Simulation summary

When Sc2(CN2)3 (space group P63/mcm) is calculated with DFT (r2SCAN), the magnetic moment per atom is 0.00 Bohr magnetons per atom.
We ran DFT (r2SCAN) on cubic double perovskite Sr2FeMoO6 and found that its bulk modulus B is 171 GPa.
We ran DFT (r2SCAN) on AgPd6PtS8 (121) (space group P-4) (slab: large) and found that its r2SCAN-calculated hydrogen adsorption energy ΔE_H is -0.56 eV.
When Ga16RhSn6SbO40 (space group P1) is calculated with r2SCANh, the magnetic moment per atom is 0.00 Bohr magnetons per atom.
We ran r2SCAN+U on NiAl2SiO6 (space group R3) and found that its largest local moment is 1.68 μ_B, its saturation magnetic polarisation Js is 0.00 T and its ferromagnetic stabilization energy relative to the lowest competing magnetic order is -1 meV per magnetic atom.
When ScAl3N4 (10-1) (space group Cm) is calculated with r2SCAN+rVV10, the E_surf is 2.13 J m⁻².
When a neutral Ag vacancy defect in Ag3Ge2Si3P6 (space group I-43m) (μ_Ag at the Ag-rich limit) is calculated with DFT (r2SCAN), the ΔEf is 0.86 eV.
We ran hybrid DFT (HSE06) on K8FeSb7S16 (space group C2) and found that its computed minimum direct energy gap is 1.93 eV and its computed energy gap including spin-orbit interaction is 1.92 eV.
We ran DFT (PBEsol) on TiW2Al (space group Fm-3m) and found that its E_form is 0.21 eV/atom.
We ran the study of a defect in HSE06 (on r2SCAN's structures) on F on O's site in LuAc2AlO6 (space group R-3) and found that its HSE06 dopant donor ionization energy EC − ED is 0.45 eV and its HSE06 ionization energy of the deepest defect level, measured from the nearer band edge is 0.45 eV.
We ran r2SCAN, for its lowest face on anatase-type ZrO2 and found that its E_surf is 0.97 J m⁻² and its E_vac − E_VBM for this surface is 7.44 eV.
When the (10-11) surface of TaNb4S4 (space group R3m) is calculated with DFT (r2SCAN) (remark: on the first side of (10−11), next to Nb), the ΔE‡_diss(H2*, r²SCAN) is 0.02 eV and the ETS(H2 dissociation, r²SCAN) is -0.45 eV.